Computed values

With DFT (r2SCAN), we obtain for YLuTi2O7 (C2) (remark: doubtful) a conduction-band effective mass of 2.87 m0.